DFT results

K6NaGeVO8 (P21)
functional: HSE06
E_f: -1.91 eV per atom

SnP2S6 (Cc)
functional: r2SCAN+rVV10
E_f: -0.27 eV per atom

SiTeS (P2_1/c)
functional: optB86b-vdW
E_f: -0.31 eV per atom

Lu3HfN4 (Pm-3m)
functional: r2SCAN
E_f: -2.04 eV per atom

VNiH3 (Cmcm)
functional: r2SCAN
E_f: -0.12 eV per atom

Ba3HfTa2Se9 (P6_3/mmc)
functional: r2SCAN+U
E_f: -1.61 eV per atom

Be4PoTe3 (P-43m)
functional: r2SCAN+rVV10
E_f: -0.37 eV per atom

TaNbO3F3 (R3m)
functional: PBEsol
E_f: -2.98 eV per atom

Sc17CO6N10 (C2/m)
functional: r2SCAN
E_f: -2.54 eV per atom

CaMnSiS4 (I-4)
functional: r2SCAN
E_f: -1.32 eV per atom

Hf5Si3B (P63/mcm)
functional: r2SCAN
E_f: -0.81 eV per atom

SmGaS3 (Pnma)
functional: r2SCAN
E_f: -1.55 eV per atom

Cu2Hg3Ga2S2Cl6 (P-1)
functional: HSEsol
E_f: -0.76 eV per atom

Ca2Y3N4 (R-3m)
functional: PBEsol
E_f: -1.50 eV per atom

ScSbSe3 (R3m)
functional: r2SCAN+rVV10
E_f: -1.09 eV per atom

Ti2Nb2Te (P4/nmm)
functional: r2SCAN+rVV10
E_f: -0.26 eV per atom